{"formula": "Cr at the Mo(110)/β-Si3N4(0001) coincidence interface", "case": "one solute atom per 1.05 nm², matched at 15:2 surface cells, rotated by 19.5°, Si3N4 strained by 3.6% and 1.5%", "xc": "r²SCAN", "remark": "this method missed its lab check; an idealized interface, with no sites tried inside the Si3N4; the fracture surfaces are metastable", "Rice-Wang ΔW_sep per solute, solute retained on the cleaved Mo surface (< 0 embrittling) [eV]": 0.35, "segregation-induced change in ideal work of fracture per unit area, solute ending up on the Mo fracture surface [J m⁻²]": 0.05}
{"formula": "m-ZrO2", "case": "S substitutional on O, charge +3, spin 1/2, on the O site with 3 Zr at a mean 2.09 Å, about C1 symmetry, nucleus: S with 1 O at 1.64 Å and 4 Zr at 2.52 to 3.09 Å, part of the defect and with the most spin", "xc": "DD-PBE0 on HSE06 geometries", "remark": "this charge is never the stable one", "integrated spin magnetization in the atom's Voronoi volume [electrons]": 0.531}
{"formula": "the gas-phase protolysis AlH2Cl + H2 → AlH3 + HCl", "xc": "collision-limit rate theory on r2SCAN-D4//ωB97X-D3(BJ)", "remark": "the same calculation in ωB97M-V missed its lab check on rates; no saddle was found, and the real rate may be far lower", "log10 rate constant (upper bound, cm3 molecule-1 s-1, 100 °C, high-P limit)": -31.0, "log10 rate constant (upper bound, cm3 molecule-1 s-1, 200 °C, high-P limit)": -26.3, "log10 rate constant (upper bound, cm3 molecule-1 s-1, 300 °C, high-P limit)": -23.2, "log10 rate constant (upper bound, cm3 molecule-1 s-1, 400 °C, high-P limit)": -21.0}
{"formula": "TaC", "sg": "Fm-3m", "case": "Be in an interstitial position", "xc": "optB86b-vdW on r2SCAN geometries", "remark": "not checked against measurements", "solution energy of Be relative to bulk Be [eV]": 3.48}
{"formula": "amorphous indium-gallium oxide (1:5 In:Ga)", "case": "O atom (bonded to 1 In and 2 Ga at 1.86 to 2.20 Å) (the lower in coupling of 2 such), defect-free, quenched sample 8", "xc": "HSE06 on r2SCAN geometries", "remark": "such values missed their lab check; a learned potential made the glass", "¹⁷O C_Q [MHz]": 3.54}
{"formula": "Si(OH)2F-OSi(OH)3 cluster model of SiO2 at the second transition state of HF-mediated Si–O bond hydrolysis in water", "case": "3 further explicit waters, etchant at 1 mol/L, associative path; at this point: H transfer", "xc": "B3LYP-D4/C-PCM", "Si–O(leaving group) distance [Å]": 1.843, "imaginary frequency (absolute value) [cm-1]": 531}
{"formula": "HfZrO4", "sg": "Pc", "case": "Ga on Hf's site next to a vacancy of O, polar orthorhombic phase, Hf and Zr in alternate (001) planes, charge 0, spin 1/2, on the O site with 2 Hf and 1 Zr at a mean 2.11 Å, about C1 symmetry, nucleus: O with 1 Hf at 2.03 Å, 1 Ga at 2.05 Å and 1 Zr at 2.15 Å, 2.05 Å from the atom with the most spin", "xc": "r2SCAN on HSE06 geometries", "remark": "this charge is never the stable one; in a test radical the isotropic part was over 25% off the all-electron value", "¹⁷O isotropic hyperfine coupling constant [MHz]": -79.0, "¹⁷O dipolar hyperfine coupling T (A∥ = a_iso + 2T) [MHz]": -12.6}
{"formula": "β-Ga2O3", "sg": "C2/m", "case": "Se substitutional on O, on the O site with 4 Ga neighbours at a mean 2.01 Å, net spin 0 μB at charge +6 and 1 μB at charge +5", "xc": "r²SCAN", "remark": "it has rearranged away from the named sites; one charge is never the lowest (negative U); an unsure charge correction", "configuration-coordinate difference ΔQ between the q = +6 and q = +5 equilibrium geometries [amu^½ Å]": 3.78, "max. atomic displacement, +6/+5 [Å]": 0.28}
{"formula": "zincblende BN", "case": "defect pair of a S substitutional on N and a Si substitutional on B, in its lowest form at each charge", "xc": "HSE", "remark": "the pair may not be bound; not checked against measurements", "defect relaxation volume in charge state +2 at E_F = E_VBM [Å3]": 16.6, "Ω_rel for q = +2 with E_F at the conduction-band minimum [Å3]": 17.7, "linear strain dependence of the formation energy under in-plane biaxial tension on (001), defect charge +2, Fermi level pinned at the valence band edge [meV/%]": -653, "lowest slope of formation energy vs. tensile strain among defect orientations, uniaxial stress along [110], charge +2, Fermi level at the valence band maximum [meV/%]": -345, "maximum strain derivative of the defect formation energy over orientations, uniaxial tension along [110], charge state +2, Fermi level at the VBM [meV/%]": -314}
{"formula": "Ti on Ta's site in amorphous Ir45Ta55", "case": "mean over sites", "xc": "RPBE on r2SCAN geometries", "remark": "not checked against measurements; a learned potential made the glass; only 2 sites gave a value; sites were chosen for an easy hop of the host's atom", "dopant–vacancy pair binding energy, adjacent Ta vacancy, positive if attractive [eV]": -0.03, "activation barrier for a jump into an adjacent vacant Ta site [eV]": 0.28}
{"formula": "monoclinic HfO2", "sg": "P21/c", "case": "defect pair of a C substitutional on O and a Ca substitutional on Hf, in its lowest form at each charge", "xc": "HSE", "remark": "not checked against measurements", "E(0/-1) - E_VBM [eV]": 3.46, "d(E_T − E_V)/dp, 0/-1 level [meV/GPa]": 4, "pressure coefficient of the energy separation from the (0/-1) level up to the CBM [meV/GPa]": -4}
{"formula": "amorphous InGaZnO4 with 6.9 OH/nm²", "case": "band of the bend of OH bonded to Ga and In (the lower in wavenumber of 2 such; one mode per cell) at the reacting site before the step O-AlCl2* + H2O → O-AlCl(OH)* + HCl (earlier: AlCl3 monomer binds at O-H and loses Cl as HCl), 1.2 nm² cell", "xc": "rev-vdW-DF2", "remark": "such values missed their lab check in r2SCAN+rVV10; one small patch, and a learned potential made the glass", "harmonic wavenumber [cm-1]": 831}
{"formula": "wurtzite GaN", "sg": "P63mc", "case": "Li on Ga's site next to Zn on Ga's site, net spin 1 μB at charge 0 and 2 μB at charge -1, in a metastable form at charge -1", "xc": "r²SCAN", "remark": "the spin is unsure; such barriers missed their lab check, and real ones can be far lower", "classical activation energy for electron capture at charge 0, from the CC diagram [eV]": 0.17, "classical hole-capture energy barrier from the crossing of the configuration-coordinate curves, initial charge -1 [eV]": 0.70}
{"formula": "a-InGaZnO (In:Ga:Zn = 3:1:1)", "case": "O atom (bonded to 2 In and 1 Ga; 3.31 Å from the defect) at an O vacancy with one H 2.2 Å away (charge -1; as H on metal; the missing O was bonded to 4 In; the metals nearest to the vacant site are In at 1.8 Å, In at 2.0 Å, In at 2.4 Å, In at 2.6 Å and In at 3.7 Å)", "xc": "r²SCAN", "remark": "such values missed their lab check; a learned potential made the glass; it may ionize in a larger cell; metals trap two of the electrons, and in HSE06 such forms are almost never as stable as charge +1", "¹⁷O C_Q [MHz]": 4.43, "quadrupole asymmetry parameter η": 0.62}
{"formula": "Ru(0001) with a quarter monolayer of atomic oxygen adsorbed at hcp hollows in a (2×2) arrangement", "case": "F atom (bonded to Ta, and to Ru of the surface) of intact adsorbed TaF5, coverage 0.99 per nm²", "xc": "PBEsol ΔSCF on r2SCAN+rVV10 geometries", "remark": "not checked against measurements", "ΔE_B(F 1s) + Φ(adsorbate-free surface), relative to the average over 5 F bonded to Ta in gaseous TaF5 [eV]": -3.26}
{"formula": "fluorinated silica glass (SiOF) at 7 at.% F (simulated as Si36F8O68)", "case": "reaction Si-F + H2S → Si-SH + HF of one molecule with one Si-F bond, at one 1.58 Å bond picked as typical, with the attacked Si bonded to F at 1.58, O at 1.60, O at 1.62 and O at 1.62 Å, and the leaving F to 1 Si", "xc": "PBE0-D3(BJ) on r2SCAN+rVV10 geometries", "remark": "the glass is a bond-switching model", "calculated zone-centre energy gap of the cell prior to the molecule's arrival [eV]": 8.41, "calculated HOMO–LUMO gap of the reactant-complex cell at Γ [eV]": 6.13, "calculated Γ-point band gap of the cell at the transition state [eV]": 7.78, "calculated Γ-point electronic gap of the cell in the reaction's final state [eV]": 6.67}
{"formula": "single Co adatom on the Cu(111) surface alloy with 25 at.% Ir in the outermost layer", "xc": "transition-state theory on RPBE with r2SCAN+rVV10's prefactor", "remark": "not checked against measurements; the added element's arrangement is assumed", "adatom hop rate per path along the easy diffusion direction at 25 °C [s⁻¹]": 31, "adatom hop rate per path along the easy diffusion direction at 100 °C [s⁻¹]": 5000, "adatom hop rate per path along the easy diffusion direction at 250 °C [s⁻¹]": 1.6e+06, "adatom hop rate per path along the easy diffusion direction at 400 °C [s⁻¹]": 3.9e+07}
{"formula": "Ni interstitial in a-ZrSiO4", "case": "charge +3, Fermi level at mid-gap, mean over cells' lowest sites", "xc": "HSE06 on r2SCAN geometries", "remark": "not checked against measurements; a learned potential made the glass; charge or spin leaves the guest in some cells; an electronic state is unsure; this method may prefer other sites", "E_sol vs. isolated Ni atom [eV]": -1.88}
{"formula": "amorphous In-Ga-Zn oxide (In:Ga:Zn = 3:2:1)", "case": "Ga atom (bonded to 4 O; to 5 O without the defect; 2.76 Å from the defect) at an O vacancy holding two H (charge +2; as one H on metal and a hydroxyl; the missing O was bonded to 1 In, 1 Ga and 1 Zn; nearest metals Zn at 1.9 Å, Ga at 1.9 Å, In at 2.3 Å, Ga at 3.3 Å and In at 3.7 Å)", "xc": "r²SCAN", "remark": "not checked against measurements; a learned potential made the glass; without the cell's charged background, about 0.2 eV higher per unit of positive charge; with the core hole its sign may differ", "initial-state Ga 1s core-level shift (CLS) from the mean Ga binding energy in the defect-free film [eV]": 0.18, "initial-state chemical shift of the Ga 1s XPS binding energy from the same atom's defect-free value [eV]": 0.11}
{"formula": "pristine NiSi(010) in the Pnma setting with b as the smallest lattice parameter", "case": "O atom (bonded to C; one of 5 alike) of intact adsorbed Cr(CO)6, coverage 0.89 per nm²", "xc": "RPBE ΔSCF on r2SCAN+rVV10 geometries", "remark": "its lab check passed, but had no case like this; the thin slab distorts; the surface is metastable, as it has a lower form; at best metastable, as a reacted form is lower", "BE(O 1s) relative to the Fermi edge with single-line experimental calibration [eV]": 532.74}
{"formula": "diffusion of the interstitial B along the coincidence interface of Al3Sc(111) with Ti-terminated TiN(111)", "case": "matched at 1:4 surface cells, rotated by 0°, TiN strained by -3.4% and -3.4%", "xc": "r²SCAN", "remark": "this method missed its lab check; an idealized interface", "ΔE_m ([10-1]) [eV]": 1.42, "ΔE_m ([-12-1]) [eV]": 1.42, "lowest-direction migration energy relative to bulk [eV]": -0.32, "migration barrier in the easiest direction minus the bulk's, plus the segregation energy [eV]": -0.77}
{"formula": "the gas-phase dissociative electron attachment e⁻ + MoCpF2 → MoCpF + F⁻", "xc": "CCSD(T)//ωB97X-D3(BJ)", "remark": "not checked against measurements; a ground state's spin is unsure", "thermochemical reaction threshold ΔE(0 K) [eV]": 1.41}
{"formula": "a-In-Sn-O (In:Sn = 5:1) containing an H_i defect", "case": "155-atom sample no. 6, Fermi level at the conduction band minimum, against ½H2", "xc": "HSE06 (relaxed in HSE06)", "remark": "a learned potential made the glass; the activation energy is too high, to judge by measurements on In-Ga-Zn oxides", "formation plus migration energy for long-range diffusion, from the lowest-energy site, charge state +1 [eV]": -0.43}
{"formula": "splitting of Al(C2H5)2Cl* into Al(C2H5)Cl* and C2H5* on the Ni2Al3(10-11) surface with aluminum as the outermost layer", "xc": "optB88-vdW//rev-vdW-DF2", "remark": "this method puts whole depositions too far uphill", "energy of reaction with all species adsorbed separately [eV]": -0.28}